Calculated properties

Compound, Symmetry, Method, Remark, Result
Si7Ge5P16, P1, PBEsol, doubtful, ⟨ε∞⟩ 17.56; direction-averaged n(0) 4.190
zinc aluminum gallium oxide Zn2AlGa3O8, R-3m, r2SCAN, -, ⟨ε∞⟩ 3.682; direction-averaged n(0) 1.919; extraordinary minus ordinary refractive index -0.021
magnesium zirconium tin oxide Mg4ZrSnO8, P2/m, LDA, -, ⟨ε∞⟩ 3.654; direction-averaged n(0) 1.911
MgB2Se3S, Cm, r²SCAN+D3(BJ)-ATM, -, ⟨ε∞⟩ 5.719; direction-averaged n(0) 2.391